DFT results

Task: estimate the DFT-r2SCAN result for Br substituting for O in monoclinic HfO2 (space group P21/c) (3-fold Hf-coordinated O site, mean distance 2.08 Å, total magnetic moment 1 μB for q = +4 and 0 μB for q = +3) (remark: it has rearranged away from the named sites; one charge is never the lowest (negative U); one charge would lose its carrier to a band).
Answer: mass-weighted atomic displacement between the relaxed +4 and +3 charge states 3.06 amu^½ Å and largest atomic displacement between the +4 and +3 charge states 0.17 Å

Q: What does DFT-r2SCAN give for Sb on N's site in beta-Si3N4 (space group P63/m) (on the N site with 3 Si neighbours at a mean 1.74 Å, net spin 0 μB at charge 0 and 1 μB at charge -1) (remark: it has rearranged away from the named sites; one charge is never the lowest (negative U))?
A: The mass-weighted atomic displacement between the relaxed 0 and -1 charge states is 2.51 amu^½ Å and the largest atomic displacement between the 0 and -1 charge states is 0.28 Å.

Task: estimate the DFT-HSE06 result for Sc on Si's site in α-quartz SiO2 (space group P3221) (net spin 1 μB at charge 0 and 0 μB at charge -1).
Answer: mass-weighted atomic displacement between the relaxed 0 and -1 charge states 2.62 amu^½ Å and largest atomic displacement between the 0 and -1 charge states 0.20 Å

Task: estimate the DD-r2SCAN result for Rh substituting for Al in alpha-Al2O3 (M_tot = 1 μ_B at q = -3, M_tot = 0 μ_B at q = -4) (remark: one charge is never the lowest (negative U); an unsure charge correction).
Answer: mass-weighted atomic displacement between the relaxed -3 and -4 charge states 5.02 amu^½ Å and largest atomic displacement between the -3 and -4 charge states 0.43 Å